r2SCAN on HSE06 geometries predicts that a vacancy of O next to a vacancy of Sr in tetragonal SrTiO3 (I4/mcm) (charge +1, spin 1/2, on the O site with 4 Sr and 2 Ti at a mean 2.49 Å, about C1 symmetry, nucleus: Ti with 6 O at 1.80 to 2.30 Å, 2.3 Å from the atom with the most spin) (remark: this charge is never the stable one; some of the distortion may be the host's own) has a ⁴⁷Ti quadrupolar coupling constant of 26.1 MHz and a N↑ − N↓ in the atom's Voronoi cell of -0.006 electrons. HSE06 predicts that Hf0.5Zr0.5O2:Dy (Pca2₁, 18.8% cation-site substitution, 4.69% of O sites vacant for charge balance) (fully relaxed, one Hf13Zr13Dy6O61 special quasirandom structure (SQS), single-domain, x_1 along the long axis and x_3 along P, with P referenced to fluorite) (remark: not checked against measurements; the polar phase is strongly distorted; a more distorted form of the stress-free polar phase is lower) has an e31 of -0.02 C/m2, an e32 of -0.40 C/m2, an e15 of 0.02 C/m2 and an e24 of 0.51 C/m2. r²SCAN predicts that lead on the hafnium site in monoclinic hafnium(IV) oxide (P2_1/c) (charge -2, atom: Hf with 7 O at 1.95 to 2.26 Å, 4.0 Å from the defect) has a net Bader charge on Hf in the ground state of 2.62 e and a Δq_Bader(Hf) relative to the pristine bulk of -0.03 e. r2SCAN+rVV10 predicts that a Pbcn ZrO2 (111) slab in vacuum (5 cation layers) (indices for (a, b, c) = (5.0, 5.6, 5.2) Å, substitutional NH on O sites, 2 per 48 Å² on each side) (remark: not checked against measurements; the Pbcn crystal isn't quite a minimum; it may have no barrier to the lower form; only metastable) has a surface energy (mean of both faces, relative to the crystal and free NH3 and H2O at 0 K) of 2.4 J/m^2, an energy with respect to the bulk monoclinic (P21/c) phase and isolated NH3 and H2O molecules at 0 K of 853.3 meV per cation, a reaction energy ΔE per replacement of O with NH on the pristine film, consuming NH3 and releasing H2O (negative if favourable) of 1.246 eV and an energy relative to the most stable structure found for this film of 136 meV per cation. HSE06 on r2SCAN geometries gives an O atom (of a hydroxyl; neighbours Zn at 2.01 Å (which has 4 O), In at 2.29 Å (6 O), In at 2.40 Å (5 O); H at 0.993 Å; 0.99 Å from the defect) at interstitial H (charge +1; as a hydroxyl; nearest metals Zn at 2.3 Å, Zn at 2.3 Å, In at 2.6 Å, Ga at 2.8 Å and In at 3.0 Å) in amorphous 2:1:1 indium-gallium-zinc oxide (remark: such values missed their lab check; a learned potential made the glass) a ¹⁷O quadrupole coupling C_Q (eQV_zz/h) of -4.34 MHz and an EFG asymmetry parameter η of 0.39. LDA gives perovskite GdScO3 ((001) film at 0% biaxial strain, space group P21/m, pseudocubic axes a ≤ b) (remark: the same calculation in PBEsol on the r2SCAN+rVV10 structure missed its lab check; functionals give different space groups) an electronic contribution to the permittivity along a of 4.95, an ε_∞ along b of 4.68 and an ε^∞_cc of 4.95. r²SCAN gives antimony on the cerium site in ceria (ceric oxide) a nearest-neighbor Sb-O distance (charge state +1) of 1.97 Å and an antimony displacement from the lattice site in the +1 charge state of 0.19 Å. r2SCAN+rVV10 gives the reaction HfCp(NMe2)3 → Hf(C5H5)(NMe2)2* + NMe2* (HfCp(NMe2)3 = (cyclopentadienyl)tris(dimethylamido)hafnium) at a full inhibitor layer of ethanol (bound by EtOH → C2H5O* + ½ H2; 5.7 per nm²) on Ru (0001), bare (A = 1.57 nm² per cell) (remark: not checked against measurements; a product has no bond to the surface, and might desorb; includes a rearrangement of the surface; the inhibitors move aside, over an unknown barrier) a ΔE_rxn (separated reactants → adsorbed products) of -0.85 eV.